{"compound": "reaction Ru(cymene)(chd)(g) + 8 N2H4(g) → Ru(s) + 16 HCN(g) + 19 H2(g)", "system": "chd: 1,3-cyclohexadiene, cymene: p-cymene", "method": "CCSD(T) with measured sublimation enthalpies", "ΔH_r at 298 K [eV]": 12.42}
{"compound": "reaction MoCp(CO)2(NO)(g) + 1/4 CH3CH(CH3)OH(g) → Mo(s) + 1/4 CH3C(CH3)O(g) + 11/8 CH2CHCCH(g) + 3/2 CO2(g) + 1/2 N2(g)", "method": "CCSD(T) with measured sublimation enthalpies", "ΔH_r at 298 K [eV]": 0.45}